First-principles data

[DFT (PBEsol)] CuScBaTe₃ in Cmcm: formation energy from the elements = -1.17 eV/atom
[HSE06 hybrid DFT] TaCu2Al in Fm-3m: formation energy from the elements = 0.01 eV/atom
[DFT-LDA] CuSr₂LiAs₂ in P6̄m2 (remark: doubtful: it includes the strain energy of another functional's geometry): formation energy from the elements = -0.93 eV/atom
[HSE06 hybrid DFT] Sr3Ga3Ge2SbO14 in P321: formation energy from the elements = -2.24 eV/atom
[r2SCAN meta-GGA] BeCaSbH in P3m1: formation energy from the elements = -0.67 eV/atom
[r2SCAN meta-GGA] Al₂AuBaGe in I4mm: formation energy from the elements = -0.61 eV/atom
[HSE06 hybrid DFT] GaSi₂Ge in R3m (remark: doubtful: it includes the strain energy of another functional's geometry): formation energy from the elements = 0.44 eV/atom
[SCAN+rVV10] Zn₂ZrHf in P4/mmm: formation energy from the elements = -0.33 eV/atom
[PBEsol+D3] InGaSSe2 in R3m: formation energy from the elements = -0.64 eV/atom
[RPA@r²SCAN] AlGaK₂O₄ in P2/m: formation energy from the elements = -2.31 eV/atom
[vdW-DF2] BeHg₆S₂Se₅ in R3m: formation energy from the elements = -0.07 eV/atom
[SevenNet-l3i5 (machine-learned potential)] Ta₃HfCN₃ in P3m1: formation energy from the elements = -1.15 eV/atom
[r²SCAN+D4] HgP₂ in Pna2₁ (remark: doubtful: it includes the strain energy of another functional's geometry): formation energy from the elements = 0.00 eV/atom
[TM] Pt₂YMg in Fm3̄m: formation energy from the elements = -0.87 eV/atom
[LAK] LiNiYSi₂ in I4̄m2: formation energy from the elements = -0.58 eV/atom
[OFR2] BaNi2Al2 in C2/m (remark: doubtful: it includes the strain energy of another functional's geometry): formation energy from the elements = -0.31 eV/atom
[DFT-LDA] InGaS3 in Cmc21 (remark: doubtful: it includes the strain energy of another functional's geometry): formation energy from the elements = -0.72 eV/atom
[r²SCAN-L] rock-salt AlP in Fm-3m: formation energy from the elements = -0.37 eV/atom [measured: AlP (F-43m): formation enthalpy = -166.5 kJ/mol (single crystal, 298 K)]
[HSE06 hybrid DFT] Ca2IrPt3 in R-3m: formation energy from the elements = -0.86 eV/atom
[SCAN] AuCaSi in P4/nmm: formation energy from the elements = -0.58 eV/atom
[BEEF-vdW] Cd₂CaCs₂Te₄ in C2/m: formation energy from the elements = -1.01 eV/atom
[HSE06 hybrid DFT] KRb3AuICl2 in Pm: formation energy from the elements = -1.49 eV/atom
[PET-OMat-S (machine-learned potential)] Al₂S₃ in Cc: formation energy from the elements = -1.06 eV/atom [measured: Al2S3 (P61): formation enthalpy = -172.9 kcal/mol (298 K, combustion microbomb calorimetry)]
[r2SCAN meta-GGA] Mg₂Cd₂STe₂Se in Amm2: formation energy from the elements = -0.96 eV/atom
[PET-MAD-S 1.6 (machine-learned potential)] Zn₆S₅Se in Pmm2: formation energy from the elements = -0.99 eV/atom
[r2SCAN meta-GGA] Al₃Fe₅ in Im3̄m: formation energy from the elements = -0.13 eV/atom
[r2SCAN meta-GGA] SnBi₂O₅ in Cmc2₁: formation energy from the elements = -1.41 eV/atom
[OFR2] InCu₆Mg in P6̄m2: formation energy from the elements = -0.02 eV/atom
[r²SCAN+D3(BJ)] ReTaHf₂S₄Se₄ in C2/m: formation energy from the elements = -1.13 eV/atom
[MACE-MPA-0 (machine-learned potential)] ZrRhCuSn in F-43m: formation energy from the elements = -0.53 eV/atom
[BLYP] alpha-Ga₂O₃ (remark: doubtful: it includes the strain energy of another functional's geometry): formation energy from the elements = -1.69 eV/atom [measured: Ga2O3 (C2/m): formation enthalpy = -1089 kJ/mol, or -2.257 eV/atom (298.15 K)]
[DFT (PBEsol)] BiMg₂AsO₆ in Cmcm: formation energy from the elements = -1.94 eV/atom